triclinic C28H24N2O4Te4 (P-1, no. 2); r2SCAN+D3(BJ); calculated E_g^dir 1.075 eV